First-principles data

Task: estimate the DFT (PBEsol) result for CuTi4Se8(0001) (P-3m1).
Answer: γ_surf 0.25 J/m²

Task: estimate the r2SCAN+rVV10 result for K2S(110) (Fm-3m).
Answer: γ_surf 0.34 J/m²

Task: estimate the DFT (r2SCAN) result for Mn2CoGe(112) (Imm2).
Answer: γ_surf 1.20 J/m²

Q: What does DFT (r2SCAN) give for Co2RhS4(121) (Imma)?
A: The γ_surf is 1.11 J/m².

Task: estimate the DFT (r2SCAN) result for MnP-type IrSi(010) (Pnma).
Answer: γ_surf 2.04 J/m²

Q: What does DFT (r2SCAN) give for Re2C(20-21) (P6_3/mmc)?
A: The γ_surf is 3.86 J/m².

Task: estimate the r2SCAN+rVV10 result for the (110) surface of Cd2Pb2Sb3P (C2).
Answer: γ_surf 0.45 J/m²

Q: What does DFT (r2SCAN) give for the (110) surface of MnIn4 (Im-3m)?
A: The γ_surf is 0.76 J/m².

Q: What does DFT (r2SCAN) give for Fe3Co4Si(101) (I4/mmm)?
A: The γ_surf is 2.75 J/m².

Q: What does DFT (r2SCAN) give for Ba3In2O6(100) (I4/mmm)?
A: The γ_surf is 0.82 J/m².

Task: estimate the DFT (r2SCAN) result for PbMgO3(0001) (R-3).
Answer: γ_surf 1.08 J/m²

Q: What does DFT (r2SCAN) give for D022 TaGa3(001)?
A: The γ_surf is 1.36 J/m².

Task: estimate the r2SCAN+rVV10 result for Ho3O4Cl(010) (Cmcm).
Answer: γ_surf 1.27 J/m²

Q: What does DFT (r2SCAN) give for Sr2RuNbO6(301) (I4/m)?
A: The γ_surf is 1.46 J/m².

Task: estimate the DFT (r2SCAN) result for V3Ru4Si(11-20) (R-3m).
Answer: γ_surf 2.52 J/m²

Q: What does r2SCAN+rVV10 give for K3B6O10Br(11-23) (R3m) (remark: perhaps lowered by a distortion)?
A: The γ_surf is 0.95 J/m².

Task: estimate the DFT (r2SCAN) result for the (001) surface of Li2BaTe2 (I4/mmm).
Answer: γ_surf 0.50 J/m²

Q: What does DFT (r2SCAN) give for Ca3AlSb3(101) (Pnma)?
A: The γ_surf is 0.57 J/m².

Task: estimate the DFT (r2SCAN) result for LiPrGe2(102) (Pnma).
Answer: γ_surf 0.88 J/m²

Q: What does DFT (r2SCAN) give for MnAl3(011) (Cmcm)?
A: The γ_surf is 1.11 J/m².

Q: What does DFT (r2SCAN) give for ReRh2Pt2(107) (I4/mmm)?
A: The γ_surf is 2.28 J/m².

Task: estimate the DFT (r2SCAN) result for LiCaFeN2(110) (C2/m).
Answer: γ_surf 0.93 J/m²

Q: What does DFT (r2SCAN) give for CaNb3O8(001) (Cm)?
A: The γ_surf is 0.71 J/m².

Q: What does r2SCAN+rVV10 give for the (10-10) surface of wurtzite CdTe (P63mc)?
A: The γ_surf is 0.33 J/m².

Task: estimate the DFT (r2SCAN) result for orthorhombic NiSi(012) (Pnma) (spin-paired calculation).
Answer: γ_surf 1.81 J/m²

Task: estimate the r2SCAN+rVV10 result for the (110) surface of RbTl2GeS3 (C2/m).
Answer: γ_surf 0.26 J/m²

Task: estimate the DFT (r2SCAN) result for Li2PtGa(110) (F-43m).
Answer: γ_surf 1.00 J/m²

Task: estimate the DFT (r2SCAN) result for Ag2CdSiTeS3(110) (Cm).
Answer: γ_surf 0.38 J/m²

Task: estimate the r2SCAN+rVV10 result for P4O7Se(101) (P2_1/c).
Answer: γ_surf 0.14 J/m²

Q: What does DFT (r2SCAN) give for the (101) surface of stannite Cu2ZnSiTe4 (I-42m)?
A: The γ_surf is 0.42 J/m².

Task: estimate the r2SCAN+rVV10 result for Na2SiP2(130) (Ibam).
Answer: γ_surf 0.53 J/m²

Q: What does DFT (r2SCAN) give for the (100) surface of Ti3Ni4As4 (Immm)?
A: The γ_surf is 1.17 J/m².